Calculations on the (0001) surface of MgMoO4 (R-3) with r2SCAN+rVV10 yield a semilocal ionization energy of 9.21 eV and an electron affinity (semilocal DFT) of 5.08 eV.

Calculations on rhombohedral Rb2Ni9In11 (R-3m) with r2SCAN+rVV10 yield an E_f of -0.2 eV per atom.

Calculations on the (0001) surface of 2H-MoTe2 (P63/mmc) with r2SCAN+rVV10 yield a surface energy σ of 0.2 J/m2.

Calculations on SrCaAl4Te8 (P422) with r2SCAN+rVV10 yield a density ρ of 4.62 g/cm^3, a signed distance to the hull of all other phases (positive above) of 21 meV atom⁻¹ and a cohesion energy of 3.72 eV per atom.

With r2SCAN+rVV10, we obtain for orthorhombic CsMgScSe2S (Cmcm) a magnetization M of 0.0 μB per atom.

With hybrid DFT (HSE06), we obtain for CdHfO3 (Pnma) a calculated bandgap energy of 4.1 eV.

Calculations on H at an interstitial site in cubic CuBe5 (F-43m) with MS2 (remark: in a cell of 24 atoms) yield a binding energy of a single interstitial H atom of -1.18 eV and a ΔV_rel(H_i) of 3.9 Å^3.

With hybrid DFT (HSE06), we obtain for hexagonal AgPb3SiSe4Br3 (P6_3) an E_f of -0.7 eV per atom.